Computed values

We ran RPBE-D3//r2SCAN+rVV10 on trimethyl(pyrrolidino)silane adsorbed on diamond(100)-(2×1), with one H on each dimer atom (undissociated, 0.99 molecules/nm²) (remark: not checked against measurements) and found that its adsorption energy (negative if bound) is -0.61 eV.
We ran ωB97M-V without VV10//ωB97X-D3(BJ) on gaseous ZnCl(acac) (name: (acetylacetonato)chlorozinc) and found that its dipole moment is 6.10 D.
When the removal of one iodine atom from an isolated GeBrI₃ molecule to leave GeBrI₂ is calculated with PBE0-D3(BJ)//ωB97X-D3(BJ) (remark: not checked against measurements), the bond dissociation energy at 0 K is 2.32 eV.
When a Zn atom (bonded to 5 O; 2.82 Å from the defect) at interstitial H (charge -1; as a hydroxyl; nearest metals Zn at 2.3 Å, In at 2.5 Å, In at 2.8 Å, Zn at 2.8 Å and Ga at 3.1 Å) in In-Ga-Zn oxide (amorphous, 1:1:2 metal atomic ratio) is calculated with HSE06 on r2SCAN geometries (remark: such values missed their lab check; a learned potential made the glass; it may ionize in a larger cell; metals trap two of the electrons, and in HSE06 such forms are almost never as stable as charge +1; includes a lasting rearrangement of the glass), the quadrupole coupling C_Q of ⁶⁷Zn is 16.3 MHz.
When a Ge-for-Al substitution next to the H interstitial in alpha-alumina (charge state +1, total spin 1/2, approximate point group C1) is calculated with PBEsol on HSE06 geometries (remark: this charge is never the stable one), the net spin on all the Al atoms is 0.03 electrons, the net spin on all the Ge atoms is 0.39 electrons, the net spin on all the H atoms is 0.01 electrons and the net spin on all the O atoms is 0.57 electrons.
When Nb at the Σ7 (21-30)[0001] symmetric tilt grain boundary in hcp Ru (one solute atom per 0.61 nm²) is calculated with RPBE (remark: only its sign in r2SCAN was checked against measurements; the host has moments that may be an artifact), the Rice-Wang change in the work of separation per solute atom (negative if embrittling) (solute left where the cleavage finds it) is 0.50 eV.
When Al filling a single Ni vacancy 0.7 Å beneath the δ-Ni₂Si(100) surface with Ni termination (indexed with b < a < c, Al off-site after relaxation) is calculated with BEEF-vdW on rescaled rev-vdW-DF2 geometries (remark: the same calculation in rev-vdW-DF2 missed its lab check on pure metals; reference state: a host atom moved far off its site), the segregation energy (from the like site 3.8 Å deep, negative if this site is favored) is -0.61 eV.
When an unsupported (001) nanosheet comprising 6 cationic layers of t-Hf₀.₅Zr₀.₅O₂ (P42/nmc) (indexed on a 3.6 × 3.6 × 5.2 Å cell, Hf and Zr in alternate planes, at +3% biaxial strain, bare, held to its symmetry) is calculated with r2SCAN+rVV10 (remark: not checked against measurements; keeps its phase only while its symmetry is held), the mean bond length in cation layer 1 (counted from the surface, mean of both faces) is 2.071 Å, the mean bond length in cation layer 2 (counted from the surface, mean of both faces) is 2.123 Å and the mean bond length in cation layer 3 (counted from the surface, mean of both faces) is 2.147 Å.